Calculated properties

r2SCAN meta-GGA predicts that Rb₃Tm(BO₃)₂ (P3̄m1) has an energy separation between the two highest valence bands of 0.24 eV.